DFT results

## Ac4 Cu1 O7 (C2/m)
r2SCAN shifted to the HSE06 gap results
calculated absorption onset relative to the band gap: 0.11 eV
absorption threshold for vertical transitions at α = 10 μm⁻¹: 3.15 eV
direct absorption coefficient at 589 nm: 0.00 per μm
ideal solar cell efficiency for a 0.5 μm thick absorber with direct absorption only: 3.0 %

## Li3 Np1 S4 (P2/c)
r2SCAN shifted to the HSE06 gap results
calculated absorption onset relative to the band gap: 0.21 eV
absorption threshold for vertical transitions at α = 10 μm⁻¹: 1.37 eV
direct absorption coefficient at 589 nm: 17 per μm
ideal solar cell efficiency for a 0.5 μm thick absorber with direct absorption only: 25.3 %

## Cu1 K1 Te1 (P-6m2)
r2SCAN+rVV10 shifted to the HSE06 gap results
calculated absorption onset relative to the band gap: 0.16 eV
absorption threshold for vertical transitions at α = 10 μm⁻¹: 2.51 eV
direct absorption coefficient at 589 nm: 5.4 per μm
ideal solar cell efficiency for a 0.5 μm thick absorber with direct absorption only: 24.1 %

## As1 Li2 S4 Sb1 (Imma)
r2SCAN shifted to the HSE06 gap results
calculated absorption onset relative to the band gap: 0.41 eV
absorption threshold for vertical transitions at α = 10 μm⁻¹: 2.46 eV
direct absorption coefficient at 589 nm: 4.7 per μm
ideal solar cell efficiency for a 0.5 μm thick absorber with direct absorption only: 16.3 %

## I6 In1 Ti2 (C2)
r2SCAN+U+rVV10 shifted to the HSE06 gap results
calculated absorption onset relative to the band gap: 0.12 eV
absorption threshold for vertical transitions at α = 10 μm⁻¹: 2.51 eV
direct absorption coefficient at 589 nm: 5.1 per μm
ideal solar cell efficiency for a 0.5 μm thick absorber with direct absorption only: 23.9 %

## Rb2NaNpF6 (P-1)
r2SCAN shifted to the HSE06 gap results
calculated absorption onset relative to the band gap: 1.73 eV
absorption threshold for vertical transitions at α = 10 μm⁻¹: 4.77 eV
direct absorption coefficient at 589 nm: 0.00 per μm
ideal solar cell efficiency for a 0.5 μm thick absorber with direct absorption only: 0.9 %

## As4 Cu6 S12 Zn3 (P1)
r2SCAN shifted to the HSE06 gap results
calculated absorption onset relative to the band gap: 0.04 eV
absorption threshold for vertical transitions at α = 10 μm⁻¹: 2.03 eV
direct absorption coefficient at 589 nm: 9.5 per μm
ideal solar cell efficiency for a 0.5 μm thick absorber with direct absorption only: 27.1 %

## Bi2 I1 O4 Y1 (P4/mmm)
r2SCAN shifted to the HSE06 gap results
calculated absorption onset relative to the band gap: 0.53 eV
absorption threshold for vertical transitions at α = 10 μm⁻¹: 3.57 eV
direct absorption coefficient at 589 nm: 0.00 per μm
ideal solar cell efficiency for a 0.5 μm thick absorber with direct absorption only: 6.5 %

## CaRhIrP2 (P3221)
r2SCAN shifted to the HSE06 gap results
calculated absorption onset relative to the band gap: 0.05 eV
absorption threshold for vertical transitions at α = 10 μm⁻¹: 0.86 eV
direct absorption coefficient at 589 nm: 61 per μm
ideal solar cell efficiency for a 0.5 μm thick absorber with direct absorption only: 21.3 %

## Ag2 F8 Pu1 Sr1 (Pmmm)
r2SCAN shifted to the HSE06 gap results
calculated absorption onset relative to the band gap: 0.03 eV
absorption threshold for vertical transitions at α = 10 μm⁻¹: 3.72 eV
direct absorption coefficient at 589 nm: 0.00 per μm
ideal solar cell efficiency for a 0.5 μm thick absorber with direct absorption only: 12.8 %

## Hf1 Mg1 Na2 S4 (P2/m)
r2SCAN shifted to the HSE06 gap results
calculated absorption onset relative to the band gap: 0.08 eV
absorption threshold for vertical transitions at α = 10 μm⁻¹: 3.63 eV
direct absorption coefficient at 589 nm: 0.00 per μm
ideal solar cell efficiency for a 0.5 μm thick absorber with direct absorption only: 14.1 %

## Ba2 Cd2 O2 S1 Te1 (P3m1)
r2SCAN+rVV10 shifted to the HSE06 gap results
calculated absorption onset relative to the band gap: 1.26 eV
absorption threshold for vertical transitions at α = 10 μm⁻¹: 3.15 eV
direct absorption coefficient at 589 nm: 0.18 per μm
ideal solar cell efficiency for a 0.5 μm thick absorber with direct absorption only: 9.3 %

## Si (C2/m)
r2SCAN shifted to the HSE06 gap results
calculated absorption onset relative to the band gap: 1.41 eV
absorption threshold for vertical transitions at α = 10 μm⁻¹: 2.94 eV
direct absorption coefficient at 589 nm: 0.78 per μm
ideal solar cell efficiency for a 0.5 μm thick absorber with direct absorption only: 8.7 %

## Co2 Li3 Ni2 O8 (P-1)
r2SCAN+U shifted to the HSE06 gap results
calculated absorption onset relative to the band gap: 0.43 eV
absorption threshold for vertical transitions at α = 10 μm⁻¹: 1.81 eV
direct absorption coefficient at 589 nm: 16 per μm
ideal solar cell efficiency for a 0.5 μm thick absorber with direct absorption only: 0.3 %

## C14H12Br2N8O4Pd (P-1)
r2SCAN+rVV10 shifted to the HSE06 gap results
calculated absorption onset relative to the band gap: 0.07 eV
absorption threshold for vertical transitions at α = 10 μm⁻¹: 3.84 eV
direct absorption coefficient at 589 nm: 0.00 per μm
ideal solar cell efficiency for a 0.5 μm thick absorber with direct absorption only: 5.1 %

## Bi2 Mn1 O6 Ti1 (Pm)
r2SCAN+U shifted to the HSE06 gap results
calculated absorption onset relative to the band gap: 0.81 eV
absorption threshold for vertical transitions at α = 10 μm⁻¹: 4.19 eV
direct absorption coefficient at 589 nm: 0.00 per μm
ideal solar cell efficiency for a 0.5 μm thick absorber with direct absorption only: 3.1 %

## AuP (Imma)
r2SCAN shifted to the HSE06 gap results
calculated absorption onset relative to the band gap: 0.73 eV
absorption threshold for vertical transitions at α = 10 μm⁻¹: 2.22 eV
direct absorption coefficient at 589 nm: 4.6 per μm
ideal solar cell efficiency for a 0.5 μm thick absorber with direct absorption only: 15.3 %

## FrZnCmTe3 (Cmcm)
r2SCAN+rVV10 shifted to the HSE06 gap results
calculated absorption onset relative to the band gap: 0.27 eV
absorption threshold for vertical transitions at α = 10 μm⁻¹: 2.78 eV
direct absorption coefficient at 589 nm: 0.00 per μm
ideal solar cell efficiency for a 0.5 μm thick absorber with direct absorption only: 13.1 %

## Ag2 Ba2 Np1 S5 (C2/m)
r2SCAN+rVV10 shifted to the HSE06 gap results
calculated absorption onset relative to the band gap: 0.60 eV
absorption threshold for vertical transitions at α = 10 μm⁻¹: 2.79 eV
direct absorption coefficient at 589 nm: 0.32 per μm
ideal solar cell efficiency for a 0.5 μm thick absorber with direct absorption only: 13.1 %

## As1 Rb3 Se4 (Pnma)
r2SCAN+rVV10 shifted to the HSE06 gap results
calculated absorption onset relative to the band gap: 0.23 eV
absorption threshold for vertical transitions at α = 10 μm⁻¹: 2.70 eV
direct absorption coefficient at 589 nm: 0.00 per μm
ideal solar cell efficiency for a 0.5 μm thick absorber with direct absorption only: 10.7 %

## ordered Sr0.5Ca0.5FeAsF (P4mm)
r2SCAN shifted to the HSE06 gap results
calculated absorption onset relative to the band gap: 0.00 eV
absorption threshold for vertical transitions at α = 10 μm⁻¹: 1.67 eV
direct absorption coefficient at 589 nm: 7.5 per μm
ideal solar cell efficiency for a 0.5 μm thick absorber with direct absorption only: 32.5 %

## Ag1 Al1 S1 Se1 (Cc)
r2SCAN shifted to the HSE06 gap results
calculated absorption onset relative to the band gap: 0.18 eV
absorption threshold for vertical transitions at α = 10 μm⁻¹: 4.14 eV
direct absorption coefficient at 589 nm: 0.00 per μm
ideal solar cell efficiency for a 0.5 μm thick absorber with direct absorption only: 6.5 %

## Na4BaSb2 (R-3m)
r2SCAN+rVV10 shifted to the HSE06 gap results
calculated absorption onset relative to the band gap: 0.07 eV
absorption threshold for vertical transitions at α = 10 μm⁻¹: 2.11 eV
direct absorption coefficient at 589 nm: 9.3 per μm
ideal solar cell efficiency for a 0.5 μm thick absorber with direct absorption only: 30.0 %

## Ba2 Sb2 Zn1 (Cmc2_1)
r2SCAN+rVV10 shifted to the HSE06 gap results
calculated absorption onset relative to the band gap: 0.25 eV
absorption threshold for vertical transitions at α = 10 μm⁻¹: 1.89 eV
direct absorption coefficient at 589 nm: 17 per μm
ideal solar cell efficiency for a 0.5 μm thick absorber with direct absorption only: 22.4 %